crystal  space group  case  functional  result  experimental value
Sc4C3  I-43d  temperature: 600, bands: hse06, carriers: electrons, doping: 19  AMSET without the carriers' screening of phonons (r²SCAN's bands fitted to HSE06's, with spin-orbit coupling)  μe (AMSET, 600 K, second-best axis) 36 cm²/(V s); fraction of electron scattering due to polar phonons in the pure crystal at 600 K 92 %; Fröhlich scattering rate for electrons in the pristine material at 600 K 70.9 per ps; electrical conductivity σ calculated with AMSET for 10¹⁹ cm⁻³ electron doping at 600 K 51 S/cm; S (AMSET, ne = 10¹⁹ cm⁻³, T = 600 K) -379 uV/K  -
alpha-cadmium indium selenide  -  -  r²SCAN+rVV10  electron density-of-states effective mass 0.15 m_e; effective electron mass mn* in the direction of lowest mass 0.15 m_e; m*e along the heaviest axis 0.17 m_e; interband spacing to the next-higher band at the electron band edge 1.42 eV; density of states effective mass of holes mdh 3.59 m_e; smallest principal effective mass of holes 0.82 m_e  electron mass 0.15 m_e (α, 300 K, thermoelectric power)